First-principles data

Hf1 N3 Ti1 Zr1 (space group P3m1), neutral N vacancy defect (VN) (next to 3 Ti and 3 Zr), 24-atom cell
functional: PBE
mean density of states in a window of roughly ±0.4 eV centred on EF: 0.377 states/eV per atom

ordered Sn0.375Si0.125Ge0.5 (space group P3m1)
functional: r2SCAN
mean density of states in a window of roughly ±0.4 eV centred on EF: 0.060 states/eV per atom

Mo1 Si8 V1 W2 (space group P-1)
functional: r2SCAN
mean density of states in a window of roughly ±0.4 eV centred on EF: 0.236 states/eV per atom

B1 C1 Ta4 (space group I422)
functional: r2SCAN
mean density of states in a window of roughly ±0.4 eV centred on EF: 0.408 states/eV per atom

Hf3TiN4 (space group Pm-3m)
functional: PBE
mean density of states in a window of roughly ±0.4 eV centred on EF: 0.358 states/eV per atom

Nb1 Se8 W3 (space group Pmm2), Se-site P (PSe) (site 1 of 4), 12.5% P
functional: optB88-vdW
mean density of states in a window of roughly ±0.4 eV centred on EF: 0.474 states/eV per atom

Ga1 In2 Sb3 (space group P3m1), In-site Hf (HfIn) (site 2 of 2), 1 in 8
functional: r2SCAN
mean density of states in a window of roughly ±0.4 eV centred on EF: 0.265 states/eV per atom

ordered Ta0.5Nb1.5Mo (space group P-3m1)
functional: rSCAN
mean density of states in a window of roughly ±0.4 eV centred on EF: 0.829 states/eV per atom

N1 Nb1 Ta1 (space group Cm), Nb-site Sn (SnNb) (site 2 of 2), 11.1% Sn
functional: PBE
mean density of states in a window of roughly ±0.4 eV centred on EF: 0.384 states/eV per atom

Cu2 Ge2 La1 (space group I4/mmm)
functional: PBE
mean density of states in a window of roughly ±0.4 eV centred on EF: 0.282 states/eV per atom

Ag1 In3 (space group I4/mmm)
functional: PBE
mean density of states in a window of roughly ±0.4 eV centred on EF: 0.427 states/eV per atom

TiTaSi2 (space group P-6m2), neutral Ta-on-Ti antisite, 36-atom cell
functional: PBEsol
mean density of states in a window of roughly ±0.4 eV centred on EF: 0.472 states/eV per atom

Ge2 Sn1 (space group P3m1), neutral H interstitial (H_i), 24-atom cell
functional: r2SCAN
remark: doubtful
mean density of states in a window of roughly ±0.4 eV centred on EF: 0.130 states/eV per atom

B8 Fe1 Mg3 (space group Cmmm), neutral Mg vacancy defect (VMg) (site 2 of 2), 24-atom cell
functional: MS2
mean density of states in a window of roughly ±0.4 eV centred on EF: 0.276 states/eV per atom
electron spin polarization in an energy window around EF: 5.71 %
net spin magnetisation per cell: 1.857 μB
highest spin moment of any atom: 1.146 μB

Pd1 Pt3 Si2 (space group C222), neutral Pt vacancy defect (VPt) (site 2 of 3), 24-atom cell
functional: LDA
mean density of states in a window of roughly ±0.4 eV centred on EF: 0.347 states/eV per atom

Si4C3Ge (space group Pmm2), Al substituting for Si (next to 2 C), 1 in 16
functional: r2SCAN
mean density of states in a window of roughly ±0.4 eV centred on EF: 0.069 states/eV per atom

Mo1 Ta1 W1 (space group Cmmm)
functional: PBE
mean density of states in a window of roughly ±0.4 eV centred on EF: 0.506 states/eV per atom

ordered Ge0.125Si0.875 (space group R3), Ge-site C (CGe), 1 in 4
functional: PBEsol
mean density of states in a window of roughly ±0.4 eV centred on EF: 0.160 states/eV per atom

Pt1 Si1 Sr1 (space group P2_13), neutral Sr vacancy defect (VSr), 24-atom cell
functional: WC
mean density of states in a window of roughly ±0.4 eV centred on EF: 0.349 states/eV per atom

Li2 Pt1 Sb1 (space group F-43m), neutral Li-on-Pt antisite (LiPt), 32-atom cell
functional: PBE
mean density of states in a window of roughly ±0.4 eV centred on EF: 0.281 states/eV per atom

Al5 Ta1 Ti2 (space group P4/mmm), neutral Ta vacancy defect (VTa), 32-atom cell
functional: PBE
mean density of states in a window of roughly ±0.4 eV centred on EF: 0.585 states/eV per atom

Ag (metallic silver) (space group Fm-3m), substitutional Au (AuAg), 1 in 27
functional: PBEsol
remark: doubtful
mean density of states in a window of roughly ±0.4 eV centred on EF: 0.267 states/eV per atom

Co2Al5 (space group P63/mmc)
functional: r2SCAN
remark: doubtful: the average over energy may be far from the value at the Fermi level itself, and can even change the other way
mean density of states in a window of roughly ±0.4 eV centred on EF: 0.256 states/eV per atom

AgAlTe2 (space group Pm)
functional: PBE
mean density of states in a window of roughly ±0.4 eV centred on EF: 0.465 states/eV per atom

NbWMo2S8 (space group Pmm2), Sb substituting for Mo (site 1 of 2), 1 in 4
functional: r2SCAN
mean density of states in a window of roughly ±0.4 eV centred on EF: 0.184 states/eV per atom

antiperovskite Ca3AuN, N-site C (CN), 14.3% C
functional: AM05
mean density of states in a window of roughly ±0.4 eV centred on EF: 0.530 states/eV per atom

Ir1 P1 Sr1 (space group P2_13), neutral P vacancy defect (VP), 24-atom cell
functional: vdW-DF
mean density of states in a window of roughly ±0.4 eV centred on EF: 0.420 states/eV per atom

Hf1 N3 Nb1 Zr1 (space group I4mm), neutral Nb vacancy defect (VNb), 30-atom cell
functional: r2SCAN
remark: doubtful
mean density of states in a window of roughly ±0.4 eV centred on EF: 0.246 states/eV per atom

S2 Se2 Ta1 W1 (space group P3m1), neutral Ta vacancy defect (VTa), 24-atom cell
functional: PBE
mean density of states in a window of roughly ±0.4 eV centred on EF: 0.245 states/eV per atom

Se4 V1 W1, two-dimensional (2D) nanosheet
functional: PBE
remark: doubtful
mean density of states in a window of roughly ±0.4 eV centred on EF: 0.496 states/eV per atom
electron spin polarization in an energy window around EF: -10.12 %

ThCr2Si2-type BaRu2As2, neutral Ba vacancy defect (VBa), 25-atom cell
functional: r2SCAN
mean density of states in a window of roughly ±0.4 eV centred on EF: 0.438 states/eV per atom

Co2 Ga3 Hf3 Zn1 (space group P-6)
functional: MS2
mean density of states in a window of roughly ±0.4 eV centred on EF: 0.403 states/eV per atom